First-principles data

- C3H3BrN2O3 (space group No. 11): HSE06+D3 shortest distance from Br to its first shell of neighbours 1.831 Å, longest distance from Br to its first shell of neighbours 1.831 Å